{"formula": "BaMgAg2V2O8", "sg": "P-3", "case": "+1.6% uniaxial strain along [0001], other dimensions held", "xc": "DFT-PBEsol", "calculated band-gap energy [eV]": 2.73}
{"formula": "monoclinic Mg3In2P4", "sg": "C2/c, monoclinic", "case": "at 6 gigapascals", "xc": "GLLB-SC", "calculated band-gap energy [eV]": 1.93}
{"formula": "Ta11Cr", "sg": "Cmmm", "case": "+1.6% biaxial strain in the (001) plane", "xc": "DFT-r2SCAN", "calculated band-gap energy [eV]": 0.00}
{"formula": "tetragonal CdSiN2", "sg": "I-42d, tetragonal", "case": "(001) biaxial strain, ε = +1.2%", "xc": "DFT-HSE06", "calculated band-gap energy [eV]": 3.05}
{"formula": "rhombohedral Y3Sc3Al2N8", "sg": "R3m, rhombohedral", "case": "+1.5% strain applied along the [1-100] axis", "xc": "DFT-HSE06", "calculated band-gap energy [eV]": 1.07}
{"formula": "triclinic C3H20Cl2N2O5Pt", "sg": "P-1, triclinic", "case": "at 1 gigapascals", "xc": "HSE06+D3(BJ)", "calculated band-gap energy [eV]": 3.75}
{"formula": "orthorhombic Al4ZrHfO10", "sg": "Amm2, orthorhombic", "xc": "DFT-HSE06", "calculated band-gap energy [eV]": 6.57}
{"formula": "triclinic C4H10N4O2", "sg": "P-1, triclinic", "case": "at 1 gigapascals", "xc": "HSE06+D3", "remark": "doubtful: the cells may differ in a second way, such as a distortion that only some of them made, so their differences needn't come from the stated change", "calculated band-gap energy [eV]": 6.26}
{"formula": "Ta3Tl2S6", "sg": "R32", "xc": "DFT-PBEsol", "calculated band-gap energy [eV]": 0.00}
{"formula": "orthorhombic HAlS2", "sg": "Pmn21, orthorhombic", "xc": "evGW0@r²SCAN", "calculated band-gap energy [eV]": 3.53}
{"formula": "orthorhombic Cd2BiPS6", "sg": "Cmc21, orthorhombic", "xc": "DFT-PBEsol", "calculated band-gap energy [eV]": 1.06}
{"formula": "orthorhombic MnFeGe", "sg": "Pmmn, orthorhombic", "case": "(001) biaxial strain, ε = +2.4%", "xc": "DFT (LDA)", "calculated band-gap energy [eV]": 0.00}